DFT results

Task: estimate the r²SCAN + SOC result for Zn4SeS3 [P-43m].
Answer: valence split off energy 0.15 eV, valence spin splitting 0.00 meV and conduction spin splitting 0.00 meV

Q: What does DFT (r2SCAN) give for La3NiAlS7 [P63, hexagonal]?
A: The hole mass (in the ab plane) is 4.1 m_e and the hole mass (along c) is 4.7 m_e.

Task: estimate the r²SCAN+rVV10 result for MgAl2I8 [C2/m, monoclinic].
Answer: mean Bader charge (Mg) 1.68 e, mean Bader charge (Al) 2.19 e and mean Bader charge (I) -0.76 e

Q: What does DFT (r2SCAN) give for Cu3O3F [P-1, triclinic]?
A: The elastic constant (C11) is 235 GPa, the elastic constant (C12) is 79.7 GPa, the elastic constant (C13) is 74.5 GPa, the elastic constant (C22) is 167 GPa, the elastic constant (C23) is 49.3 GPa and the elastic constant (C33) is 223 GPa.

Task: estimate the r²SCAN+rVV10 shifted to the HSE06 gap result for C10H10Cl2CuN2 [P21/c, monoclinic].
Answer: onset of direct absorption at 1 per μm 3.47 eV, theoretical onset above band gap 0.04 eV, onset of direct absorption at 10 per μm 5.22 eV, direct absorption at 589 nm 0.00 per μm and efficiency of an ideal solar cell 0.5 μm thick by direct absorption 0.8 %

Q: What does DFT (r2SCAN) give for Zr3InN [C2/m, monoclinic]?
A: The unscreened plasma energy of free electrons is 2.06 eV, the least unscreened plasma energy over polarisations is 1.83 eV, the lowest plasmon is 14.27 eV, the sunlight absorbed by an opaque piece is 45 %, the daylight through a 10 nm film is 23 % and the width of hyperbolic range is 0.00 eV.

Q: What does DFT (r2SCAN) give for Mg5Sn6 [Immm, orthorhombic]?
A: The interband ε2 (0.5 eV) is 169, the interband ε2 (0.75 eV) is 64, the interband ε2 (1 eV) is 23, the interband ε2 (1.25 eV) is 11, the interband ε2 (1.5 eV) is 6.3 and the interband ε2 (2 eV) is 3.3.

Q: What does DFT (r2SCAN) give for InCr2Se4 [Fd-3m, cubic]?
A: The volume is 23 Å³ per atom.

Task: estimate the r²SCAN+rVV10 result for Ba3Al2Sb4 [C2/m, monoclinic].
Answer: nearest neighbours (Al–Sb) 2.65 Å and nearest neighbours (Ba–Sb) 3.42 Å

Q: What does DFT (r2SCAN) give for Ti3Pt5 [Ibam, orthorhombic]?
A: The states at the Fermi level is 0.57 per eV per atom.

Q: What does r²SCAN+rVV10 give for C10H8O4N6 [P-1, triclinic]?
A: The electron mass (at 12° from a) is 1.0 m_e and the electron mass (at 19° from the normal to the ac plane) is 4.9 m_e.

Task: estimate the r²SCAN+U result for Ni2V2O7 [P21/c, monoclinic].
Answer: elastic constant (C44) 66.5 GPa, elastic constant (C55) 51.9 GPa, elastic constant (C66) 58.6 GPa, elastic constant (C15) 12.5 GPa, elastic constant (C25) 8.2 GPa and elastic constant (C35) 13.1 GPa

Task: estimate the hybrid DFT (HSE06) result for CeNiBeSi2 [I-4m2, tetragonal].
Answer: theoretical band gap 0.0 eV

Q: What does hybrid DFT (HSE06) give for K2MoCl4F2 [P-1, triclinic]?
A: The sizes of the largest moments within atomic spheres (Mo) is 1.04 μB.

Q: What does DFT (r2SCAN) give for Zr3Mn2Pd [P4/mmm]?
A: The formation energy is -0.2 eV per atom.

Task: estimate the DFT (r2SCAN) result for Sc8GaS4 [I4/m, tetragonal].
Answer: formation energy -1.3 eV per atom